DFT results

PBEsol+DMFT run on WNi₇ [P6̄m2] finished: maximum dynamically screened moment of a d shell in the paramagnetic state = 0.300 μB, maximum instantaneous local moment of a d shell = 1.045 μB, quasi-particle mass in units of the bare band mass = 1.648
PBEsol+DMFT run on Fe7Ge [I4/mmm] finished: maximum dynamically screened moment of a d shell in the paramagnetic state = 1.817 μB, maximum instantaneous local moment of a d shell = 2.421 μB, quasi-particle mass in units of the bare band mass = 4.176
PBEsol+DMFT run on PdOF₃ [C2/m] (remark: doubtful: the run may have ended in a false, metastable or unconverged electronic or spin state) finished: maximum dynamically screened moment of a d shell in the paramagnetic state = 1.707 μB, maximum instantaneous local moment of a d shell = 1.785 μB
PBEsol+DMFT run on FeAgO₄ [I4̄], (100) in-plane biaxial strain of +0.8% finished: maximum dynamically screened moment of a d shell in the paramagnetic state = 0.854 μB, maximum instantaneous local moment of a d shell = 1.881 μB
PBEsol+DMFT run on TiRe2S4Se2 [P3m1], at 2 GPa finished: maximum dynamically screened moment of a d shell in the paramagnetic state = 0.089 μB, maximum instantaneous local moment of a d shell = 1.504 μB, quasi-particle mass in units of the bare band mass = 1.024
PBEsol+DMFT run on FeCo₂Ni₉ [P4/mmm] finished: maximum dynamically screened moment of a d shell in the paramagnetic state = 2.482 μB, maximum instantaneous local moment of a d shell = 2.718 μB
PBEsol+DMFT run on L12 Fe₃Ge, under uniaxial strain of +2% in the [001] direction, other dimensions fixed finished: maximum dynamically screened moment of a d shell in the paramagnetic state = 1.633 μB, maximum instantaneous local moment of a d shell = 2.240 μB, quasi-particle mass in units of the bare band mass = 4.114
PBEsol+DMFT run on RuNiCoGa [F4̄3m] finished: maximum dynamically screened moment of a d shell in the paramagnetic state = 0.581 μB, maximum instantaneous local moment of a d shell = 1.542 μB, quasi-particle mass in units of the bare band mass = 1.717
PBEsol+DMFT run on MoAsO₅ [C2/c], P = 4 GPa finished: maximum dynamically screened moment of a d shell in the paramagnetic state = 0.749 μB, maximum instantaneous local moment of a d shell = 1.663 μB, quasi-particle mass in units of the bare band mass = 2.025
PBEsol+DMFT run on ZrRuFeSn [P4/nmm] finished: maximum dynamically screened moment of a d shell in the paramagnetic state = 0.254 μB, maximum instantaneous local moment of a d shell = 1.695 μB, quasi-particle mass in units of the bare band mass = 1.572
PBEsol+DMFT run on L12 Pd₃Sn finished: maximum dynamically screened moment of a d shell in the paramagnetic state = 0.000 μB, maximum instantaneous local moment of a d shell = 0.674 μB, quasi-particle mass in units of the bare band mass = 1.026
PBEsol+DMFT run on HfVCr2N2 [Amm2], on the lattice of HfVMo2N2 finished: maximum dynamically screened moment of a d shell in the paramagnetic state = 2.187 μB, maximum instantaneous local moment of a d shell = 2.897 μB
PBEsol+DMFT run on Sr₂Cu₃O₅ [Cmmm], (010) in-plane biaxial strain of -1% finished: maximum dynamically screened moment of a d shell in the paramagnetic state = 0.334 μB, maximum instantaneous local moment of a d shell = 0.904 μB, quasi-particle mass in units of the bare band mass = 3.020
PBEsol+DMFT run on Mn₃Fe₂Co₂ [Fmmm], P = 1.5 GPa finished: maximum dynamically screened moment of a d shell in the paramagnetic state = 3.293 μB, maximum instantaneous local moment of a d shell = 3.523 μB
PBEsol+DMFT run on Pt₅NiZn₄ [P4/mmm] finished: maximum dynamically screened moment of a d shell in the paramagnetic state = 0.472 μB, maximum instantaneous local moment of a d shell = 1.043 μB, quasi-particle mass in units of the bare band mass = 1.674
PBEsol+DMFT run on LiSr₂CuO₄ [P4/mmm] finished: maximum dynamically screened moment of a d shell in the paramagnetic state = 0.014 μB, maximum instantaneous local moment of a d shell = 0.803 μB
PBEsol+DMFT run on TiIr₂Ga [I4/mmm], uniaxial strain ε = -2% along [001] finished: maximum dynamically screened moment of a d shell in the paramagnetic state = 0.000 μB, maximum instantaneous local moment of a d shell = 1.500 μB, quasi-particle mass in units of the bare band mass = 1.043
PBEsol+DMFT run on Zr₂IrRu₃ [R3̄m] finished: maximum dynamically screened moment of a d shell in the paramagnetic state = 0.182 μB, maximum instantaneous local moment of a d shell = 1.563 μB, quasi-particle mass in units of the bare band mass = 1.164
PBEsol+DMFT run on MnRuPt2Ni2 [P2/m] finished: maximum dynamically screened moment of a d shell in the paramagnetic state = 3.250 μB, maximum instantaneous local moment of a d shell = 3.490 μB
PBEsol+DMFT run on Sc₂MnZrO₆ [R3] finished: maximum dynamically screened moment of a d shell in the paramagnetic state = 4.832 μB, maximum instantaneous local moment of a d shell = 4.849 μB
PBEsol+DMFT run on Hf3TaFe4 [P4/mmm] finished: maximum dynamically screened moment of a d shell in the paramagnetic state = 0.452 μB, maximum instantaneous local moment of a d shell = 1.722 μB, quasi-particle mass in units of the bare band mass = 1.579
PBEsol+DMFT run on CoPtZrSi₂ [F222] finished: maximum dynamically screened moment of a d shell in the paramagnetic state = 0.304 μB, maximum instantaneous local moment of a d shell = 1.381 μB, quasi-particle mass in units of the bare band mass = 1.292
PBEsol+DMFT run on MnRh5Cu2 [I4/mmm], -0.8% biaxial strain in the (100) plane finished: maximum dynamically screened moment of a d shell in the paramagnetic state = 3.185 μB, maximum instantaneous local moment of a d shell = 3.483 μB
PBEsol+DMFT run on Ni₁₂In₂AlGa [I4/mmm], (001) in-plane biaxial strain of -2.4% finished: maximum dynamically screened moment of a d shell in the paramagnetic state = 0.177 μB, maximum instantaneous local moment of a d shell = 1.004 μB, quasi-particle mass in units of the bare band mass = 1.727
PBEsol+DMFT run on YMn2Al2 [I4/mmm] (remark: not the ground state) finished: maximum dynamically screened moment of a d shell in the paramagnetic state = 2.745 μB, maximum instantaneous local moment of a d shell = 3.126 μB
PBEsol+DMFT run on VAl₈ [I4/mmm] finished: maximum dynamically screened moment of a d shell in the paramagnetic state = 0.984 μB, maximum instantaneous local moment of a d shell = 2.146 μB, quasi-particle mass in units of the bare band mass = 1.475
PBEsol+DMFT run on Ni₂AuTe₆ [P3̄1m] finished: maximum dynamically screened moment of a d shell in the paramagnetic state = 0.091 μB, maximum instantaneous local moment of a d shell = 1.009 μB, quasi-particle mass in units of the bare band mass = 1.111
PBEsol+DMFT run on Y₃VCo₈ [R3m] finished: maximum dynamically screened moment of a d shell in the paramagnetic state = 1.188 μB, maximum instantaneous local moment of a d shell = 2.340 μB, quasi-particle mass in units of the bare band mass = 1.701
PBEsol+DMFT run on PtNi₇ [P6̄m2], under uniaxial strain of +1.5% in the [112̄0] direction, other dimensions fixed finished: maximum dynamically screened moment of a d shell in the paramagnetic state = 0.450 μB, maximum instantaneous local moment of a d shell = 1.050 μB, quasi-particle mass in units of the bare band mass = 2.293
PBEsol+DMFT run on V₂Si [I4/mcm] finished: maximum dynamically screened moment of a d shell in the paramagnetic state = 0.273 μB, maximum instantaneous local moment of a d shell = 1.909 μB, quasi-particle mass in units of the bare band mass = 1.332
PBEsol+DMFT run on MgMnCoPt [P4̄3m] finished: maximum dynamically screened moment of a d shell in the paramagnetic state = 3.575 μB, maximum instantaneous local moment of a d shell = 3.721 μB
PBEsol+DMFT run on AgCr₄MnSe₈ [F4̄3m], (001) in-plane biaxial strain of -0.8% finished: maximum dynamically screened moment of a d shell in the paramagnetic state = 4.216 μB, maximum instantaneous local moment of a d shell = 4.294 μB